Calculated properties

At the MS2 level, a 2D slab of InSbSTe2 (R3m, rhombohedral) (1L) (remark: doubtful) shows an ionisation energy of 5.75 eV.